According to r2SCAN meta-GGA, a Ga atom (neighbours O at 1.81, 1.84, 1.84 and 1.91 Å; nearest metal In at 2.93 Å; 2.99 Å from the defect) at interstitial H (charge 0; as H on metal; nearest metals Zn at 1.8 Å, Zn at 2.7 Å, Ga at 3.0 Å, Ga at 3.3 Å and Ga at 3.3 Å) in amorphous InGaZnO4 (remark: a learned potential made the glass; this form is never the stable one in HSE06) has a net s spin on the atom (in its PAW sphere) of -0.001 electrons, a net p spin on the atom (in its PAW sphere) of -0.002 electrons and a net d spin on the atom (in its PAW sphere) of 0.000 electrons.

At the r2SCAN meta-GGA level, an H atom (neighbours Zn at 1.68 Å (which has 5 O); nearest O at 2.38 and 2.49 Å) with the most spin in its sphere at interstitial H (charge 0; as H on metal; nearest metals Zn at 1.7 Å, Zn at 2.4 Å, Ga at 2.6 Å, Zn at 2.9 Å and Ga at 3.0 Å) in a-GaZnO (Ga:Zn = 1:1) (remark: a learned potential made the glass; this form is never the stable one in HSE06) shows a net s spin on the atom (in its PAW sphere) of 0.236 electrons.

According to HSE06 on r2SCAN geometries, an O atom (neighbours Ga at 1.88 Å (which has 4 O), Ga at 2.05 Å (5 O), In at 2.16 Å (4 O), Ga at 2.33 Å (6 O); 3.24 Å from the defect) at an O vacancy (charge +1; the missing O was bonded to 1 In, 1 Ga and 1 Zn; nearest metals In at 2.0 Å, Ga at 2.1 Å, Zn at 2.2 Å, Ga at 3.3 Å and Ga at 3.7 Å) in a-InGaZnO (In:Ga:Zn = 1:4:1) (remark: a learned potential made the glass; this form is never the stable one in HSE06) has a net s spin on the atom (in its PAW sphere) of 0.009 electrons and a net p spin on the atom (in its PAW sphere) of 0.061 electrons.

According to HSE06 on r2SCAN geometries, a Ga atom (neighbours O at 1.83, 1.83 and 1.88 Å; H at 1.56 Å; nearest metal Zn at 2.88 Å; 1.56 Å from the defect) at an O vacancy holding one H (charge 0; as H on metal; the missing O was bonded to 2 Ga and 1 Zn; nearest metals Ga at 1.7 Å, Zn at 1.9 Å, Ga at 1.9 Å, Ga at 2.9 Å and Zn at 3.5 Å) in a-InGaZnO (In:Ga:Zn = 1:3:2) (remark: a learned potential made the glass; this form is never the stable one in HSE06) has a net s spin on the atom (in its PAW sphere) of 0.025 electrons, a net p spin on the atom (in its PAW sphere) of 0.028 electrons and a net d spin on the atom (in its PAW sphere) of 0.006 electrons.

According to LAK on r2SCAN geometries, a Ga atom (neighbours O at 1.90, 1.92, 1.97, 1.99 and 2.03 Å; nearest metal Ga at 2.85 Å; 4.62 Å from the defect) at interstitial H (charge 0; as unbonded H; nearest metals Ga at 2.2 Å, Ga at 2.9 Å, Ga at 3.0 Å, Ga at 3.1 Å and Ga at 3.1 Å) in a-InGaO (In:Ga = 1:5) (remark: a learned potential made the glass; this form is never the stable one in HSE06) has a net s spin on the atom (in its PAW sphere) of 0.001 electrons, a net p spin on the atom (in its PAW sphere) of 0.002 electrons and a net d spin on the atom (in its PAW sphere) of 0.000 electrons.

According to HSE06 on r2SCAN geometries, an O atom (neighbours Ga at 1.89 Å (which has 4 O), Ga at 1.89 Å (4 O), Ga at 1.90 Å (3 O); 5.6 Å from the defect) at an O vacancy holding one H (charge 0; as H on metal; the missing O was bonded to 3 Ga; nearest metals Ga at 1.7 Å, Ga at 1.8 Å, Ga at 2.4 Å, Ga at 3.0 Å and Ga at 3.2 Å) in amorphous form of Ga2O3 (remark: a learned potential made the glass; this form is never the stable one in HSE06) has a net s spin on the atom (in its PAW sphere) of 0.013 electrons and a net p spin on the atom (in its PAW sphere) of 0.106 electrons.

At the LAK on r2SCAN geometries level, a Ga atom (neighbours O at 1.86, 1.87 and 1.94 Å; H at 2.19 Å; nearest metal Zn at 2.72 Å; 1.88 Å from the defect) with the most spin in its sphere at an O vacancy holding one H (charge 0; as H on metal; the missing O was bonded to 2 In and 1 Ga; nearest metals Zn at 1.7 Å, Ga at 1.9 Å, In at 2.4 Å, In at 2.5 Å and In at 3.8 Å) in a-InGaZnO (In:Ga:Zn = 1:2:1) (remark: a learned potential made the glass; it may ionize in a larger cell; this form is never the stable one in HSE06) shows a net s spin on the atom (in its PAW sphere) of 0.136 electrons, a net p spin on the atom (in its PAW sphere) of 0.095 electrons and a net d spin on the atom (in its PAW sphere) of 0.002 electrons.

According to LAK on r2SCAN geometries, a Zn atom (neighbours O at 1.90, 1.92, 2.00 and 2.06 Å; nearest metal Zn at 2.76 Å; 4.83 Å from the defect) at an O vacancy (charge +1; the missing O was bonded to 1 In, 1 Ga and 2 Zn; nearest metals In at 1.8 Å, Zn at 2.4 Å, Zn at 2.4 Å, Ga at 2.7 Å and Zn at 3.4 Å) in amorphous In-Ga-Zn oxide (In:Ga:Zn = 1:1:2) (remark: a learned potential made the glass; this form is never the stable one in HSE06) has a net s spin on the atom (in its PAW sphere) of 0.002 electrons, a net p spin on the atom (in its PAW sphere) of 0.002 electrons and a net d spin on the atom (in its PAW sphere) of 0.002 electrons.